Simulation summary

GGA-PBEsol predicts that the (100) surface of monoclinic Nb₂WMo₈ (C2/m, monoclinic) (film thickness 7.8 Å) has a specific surface energy of 3.31 J/m2.
r²SCAN+D4+SOC gives the (001) surface of monoclinic BaCuBSe₃ (C2/m, monoclinic) (film thickness 21.2 Å) (remark: doubtful: it includes the strain energy of another functional's geometry) a specific surface energy of 0.24 J/m2.
HSE predicts that the (101̄1) surface of rhombohedral Li₂CaAg₂P₂ (R3̄m, rhombohedral) (film thickness 3.6 Å) (remark: doubtful: it includes the strain energy of another functional's geometry) has a specific surface energy of 0.96 J/m2.
r²SCAN predicts that the (10-10) surface of YGa3Al2 (P-3m1) (3.9 Å film) has a specific surface energy of 1.10 J/m2.
BEEF-vdW gives the (110) surface of monoclinic Rh₃Cu₇ (C2/m, monoclinic) (film thickness 10.5 Å) (remark: doubtful: it includes the strain energy of another functional's geometry) a specific surface energy of 1.71 J/m2.
HSE predicts that the (110) surface of orthorhombic ordered TiGe₀.₅Si₁.₅ (Pmm2, orthorhombic) (film thickness 9.0 Å) (remark: doubtful: it includes the strain energy of another functional's geometry) has a specific surface energy of 1.59 J/m2.
HSE predicts that the (010) surface of monoclinic AgCd₂GaSe₄ (Cm, monoclinic) (film thickness 10.4 Å) has a specific surface energy of 0.21 J/m2.
r²SCAN gives the (111) surface of cubic Mg₆Bi₂N (Fm3̄m, cubic) (film thickness 15.6 Å) a specific surface energy of 0.52 J/m2.